formula, symmetry, case, functional, remark, result
Ge(110) with one F bonded to every outermost Ge atom, -, "etch step H(g) → H (on the site's own Ge), with the surface's Ge-Ge parted (the first reaction of H• near the Ge-Ge back bond of (*Ge)(*GeF)GeF2; once the site has reacted with 1 F2), 1.36 nm^2 surface supercell", RPBE//r2SCAN+rVV10, not checked against measurements, reaction energy (from the separated reactants to the product) -1.19 eV
the gas-phase ligand exchange MoO2Br2 + GeH4 → MoH(O)2Br + GeH3Br, -, -, r2SCAN-D4//ωB97X-D3(BJ), not checked against measurements, reaction enthalpy at 298 K 72.0 kJ/mol
C (carbon), "Fd3̄m, no. 227", "point defect Tc_C, charge 0, spin 1/2, about D2d symmetry, nucleus: C with 4 C at 1.50 to 1.56 Å, 2.59 Å from the atom with the most spin, mean of 8 alike", HSE06 hybrid DFT, -, principal ¹³C hyperfine value (smallest in size) 7.02 MHz; principal ¹³C hyperfine value (middle in size) 7.34 MHz; principal ¹³C hyperfine value (largest in size) 11.4 MHz; core-polarization part of the isotropic ¹³C hyperfine coupling -0.59 MHz
Mo2N, I41/amd, "free-standing 0.85 nm thick (100) film, 4 atomic layers", PBEsol on rescaled r2SCAN geometries, not checked against measurements, excess energy over the bulk crystal (0 K) 0.382 eV/atom; excess energy per nominal surface area (0 K) 2.20 J/m²
α-aluminum(III) oxide, -, "Bi substitutional on Al, charge +1, spin 1/2, about C3 symmetry, nucleus: Al with 6 O at 1.84 to 1.98 Å, 3.23 Å from the atom with the most spin, mean of 3 alike", r2SCAN on HSE06 geometries, the isotropic part lacks core polarization, isotropic ²⁷Al hyperfine coupling a -4.83 MHz; axial ²⁷Al hyperfine coupling b (A∥ = a + 2b) 0.39 MHz
Co impurity at the Σ17 (410)/[001] symmetric tilt boundary of fcc Cu, -, 1.26 solute atoms/nm², r2SCAN meta-GGA, this method missed its lab check; the functionals disagree on the sign, segregation energy from its most stable site in bulk Cu (negative if bound) (most stable site) -0.12 eV
2H-tungsten diselenide, "P6₃/mmc, no. 194", "point defect Vac_Se, net spin moment: 0 μB for charge 0, 1 μB for charge -1", DD-r2SCAN, such values missed their lab check, "relaxation energy (charge 0, from the geometry of charge -1) 0.11 eV; Huang Rhys factor (charge 0, from the geometry of charge -1) 8.0; effective phonon energy (charge 0, along the 0/-1 configuration coordinate) 14 meV; relaxation energy (charge -1, from the geometry of charge 0) 0.12 eV; Huang Rhys factor (charge -1, from the geometry of charge 0) 8.3; effective phonon energy (charge -1, along the 0/-1 configuration coordinate) 14 meV"
zinc blende AlN co-doped with 2.08% Li and 4.17% Hf on the cation sites, -, "zero external stress, random alloy modelled by one Al₄₅Hf₂LiN₄₈ SQS", DFT-LDA, not checked against measurements, lattice constant a 4.369 Å
amorphous In-Ga-Zn oxide (In:Ga:Zn = 1:3:6), -, "O atom (of a hydroxyl; neighbours Zn at 2.05 Å (which has 4 O), Zn at 2.06 Å (4 O), Zn at 2.09 Å (4 O); H at 1.005 Å; 1.0 Å from the defect) at interstitial H (charge +1; as a hydroxyl; nearest metals Zn at 2.3 Å, Zn at 2.4 Å, Zn at 2.8 Å, Zn at 2.9 Å and In at 2.9 Å)", LAK ΔSCF on r2SCAN geometries, "a learned potential made the glass; without the cell's charged background, about 0.2 eV higher per unit of positive charge", core-level O 1s binding-energy shift (relative to its element's mean in the defect-free film) 1.47 eV
α-cristobalite SiO₂(101) slab with single (Q3) silanols at a coverage of 4.9 nm⁻², -, "C atom (in C6H18N3O3Zr; bonded to 2 H, N and O) of the adsorbed product of the step O-Zr(NMe2)3* + O3 → O-Zr(NMe2)2(NMeCH2-OOOH)* (earlier: Zr(NMe2)4 binds at O-H and loses NMe2 as HNMe2), areal coverage of 0.61 per square nanometer", r2SCAN on r2SCAN+rVV10 geometries, the product may have lower forms, "Bader charge of C (ground state) 0.80 e; Bader charge of C (with the core hole, counting its charge) -0.29 e; adsorbate's gain of Bader electrons with the core hole (which overstates the charge transfer) 0.11"
dissociation of adsorbed C2 into 2 C adatoms on Al/Ru-terminated RuAl(110), -, -, harmonic transition-state theory on r2SCAN+rVV10//rev-vdW-DF2, the same calculation in rev-vdW-DF2 missed its lab check on barriers; the slab's lower magnetic state isn't used, "log10 of the forward rate constant in s⁻¹ (200 °C) 1.3; log10 of the forward rate constant in s⁻¹ (300 °C) 3.4; log10 of the forward rate constant in s⁻¹ (400 °C) 4.8; log10 of the backward rate constant in s⁻¹ (300 °C, per site at unit coverages) -5.6"
"hydroxylated wurtzite ZnO(0001), with 5.6 bridging OH per nm²", -, "reaction O-SnMe3* + H2O → O-SnMe2(OH)* + CH4 (co-reactant's ligand exchange; following O-H* + SnMe4 → O-SnMe3* + CH4; the grafted Sn is bonded to one O of the surface), 1.08 nm² cell", ωB97M-V//r2SCAN+rVV10, r2SCAN+rVV10 missed its lab check on barriers; a higher saddle may lie on the way; the barrier may be largely the molecule's release from another site; the polar slab has an unscreened field; the saddle covers only a later part of the step, activation barrier (from the adsorbed state) 1.37 eV; transition-state energy (relative to the separated reactants) 0.27 eV
amorphous gallium zinc oxide with an atomic Ga:Zn ratio of 5:1, -, "O atom (bonded to 2 Ga and 2 Zn; 3.95 Å from the defect) at interstitial H (charge -1; as a hydroxyl; nearest metals Ga at 2.3 Å, Zn at 2.4 Å, Ga at 2.6 Å, Ga at 3.1 Å and Zn at 3.2 Å)", r2SCAN meta-GGA, "not checked against measurements; a learned potential made the glass; metals trap two of the electrons; without the cell's charged background, about 0.2 eV higher per unit of positive charge; with the core hole its sign may differ", initial-state O 1s binding-energy shift (relative to its element's mean in the defect-free film) 0.28 eV; initial-state O 1s binding-energy shift (relative to the same atom without the defect) -0.12 eV
clean m-HfO₂(001), -, "Cl atom (bonded to Ti, and to Hf of the surface) of intact adsorbed TiCl4, areal coverage of 0.95 per square nanometer", HSE06 ΔSCF on r2SCAN+rVV10 geometries, "not checked against measurements; the surface is metastable, as it has a lower form; at best metastable, as a reacted form is lower", core-level Cl 2p3/2 binding-energy shift (relative to Cl bonded to Ti in gaseous TiCl4) -1.09 eV
Ru(cymene)(chd)* → Ru(cyclo[C(CH(CH₃)₂)CHCHC(CH₂)CHCH])(chd)* + H* on Ru(0001) with 5.7 CO/nm² preadsorbed, -, "1.59 nm² cell, chd: 1,3-cyclohexadiene, cymene: p-cymene", harmonic transition-state theory on optB88-vdW//rev-vdW-DF2, "the same calculation in rev-vdW-DF2 missed its lab check on clean surfaces' barriers; may be too fast, as any rise to the separated fragments isn't counted", log10 of the forward rate constant in s⁻¹ (200 °C) 7.4; log10 of the forward rate constant in s⁻¹ (300 °C) 8.4; log10 of the forward rate constant in s⁻¹ (400 °C) 9.2
formation of SiF₄ and SiH₃(PH₂) from HF and SiF₃(SiH₂PH₂) in aqueous solution, -, "1 mol dm⁻³ in pure water, undissociated forms, no explicit solvent", DLPNO-CCSD(T)/CBS//B3LYP-D4 plus ωB97M-V/SMD solvation, checked against only a few measurements; the continuum hydrates HF too weakly, Gibbs energy of reaction at 25 °C -132.4 kJ/mol